{"compound": "TiVSbO6", "space_group": "#29", "method": "r2SCAN+U", "OH adsorption free energy [eV]": 0.04, "overpotential for the oxygen evolution reaction (OER) [V]": 0.49, "ΔG(OH* → O*) [eV]": 1.57, "absolute deviation of ΔG_O − ΔG_OH from 1.6 eV [eV]": 0.03}
{"compound": "monoclinic WO3", "space_group": "#14", "method": "r2SCAN", "OH adsorption free energy [eV]": 2.45, "overpotential for the oxygen evolution reaction (OER) [V]": 1.22, "ΔG(OH* → O*) [eV]": 2.28, "absolute deviation of ΔG_O − ΔG_OH from 1.6 eV [eV]": 0.68}
{"compound": "Ba6CaNi2W3O18", "space_group": "P-3m1", "method": "r2SCAN", "OH adsorption free energy [eV]": 0.47, "overpotential for the oxygen evolution reaction (OER) [V]": 0.86, "ΔG(OH* → O*) [eV]": 2.09, "absolute deviation of ΔG_O − ΔG_OH from 1.6 eV [eV]": 0.49}
{"compound": "trirutile Ta2VO6", "method": "r2SCAN+U", "OH adsorption free energy [eV]": -0.17, "overpotential for the oxygen evolution reaction (OER) [V]": 1.46, "ΔG(OH* → O*) [eV]": 0.40, "absolute deviation of ΔG_O − ΔG_OH from 1.6 eV [eV]": 1.20}